## trigonal BaLaAu2Sn2 [P-3m1, no. 164], +0.5% [0001] uniaxial strain
DFT (r2SCAN) results
volume: 29 Å³ per atom

## Cd3Hg2S5 [R3m]
DFT (r2SCAN) results
remark: doubtful: two programs disagree under PBEsol
lattice thermal conductivity along the c axis at 300 K: 0.816 W/(m K)

## monoclinic ZrGeO4 [C2/m, no. 12]
DD-r²SCANH results
calculated band gap: 7.0 eV

## YGaV2O8 [I-4], on the lattice of YScV2O8
r²SCAN+D3(BJ)-ATM results
remark: without LO-TO splitting
highest zone-center phonon frequency: 818 cm⁻¹

## rhombohedral PdPbF6 [R-3m, no. 166]
GW (G0W0@r²SCAN) results
calculated smallest direct gap: 4.574 eV

## trigonal Nb2VC3 [P-3m1, no. 164]
mBEEF results
density of states within about 0.2 eV of the Fermi level: 0.410 states/eV per atom

## γ′-Ni3Al, (110) in-plane biaxial strain of +1.2%
WC results
calculated band gap: 0.0 eV
experiment: unstrained Ni3Al (Cu3Au type, Pm-3m): band gap 0 eV (a metal, no gap)

## monoclinic K2Li4LaAcAs4 [C2/m, no. 12]
PET-MAD-S 1.6 (machine-learned potential) results
transverse speed of sound in a polycrystal: 2.536 km/s
elastic Debye temperature: 283.4 K

## tetragonal ScPd5Sb [P4/mmm, no. 123]
DFT-PBEsol results
volume: 17 Å³ per atom

## hexagonal NbAu2 [P6/mmm, no. 191], at 8 GPa
PET-OMAD-S (machine-learned potential) results
remark: without LO-TO splitting
highest zone-center phonon frequency: 192 cm⁻¹

## rhombohedral Ti2CoAl3 [R-3m, no. 166], at 2 GPa
optB88-vdW results
calculated band gap: 0.0 eV

## In2Al3N5 [R-3m]
r²SCAN+SOC results
remark: doubtful: it includes the strain energy of another functional's geometry
formation energy: -0.7 eV per atom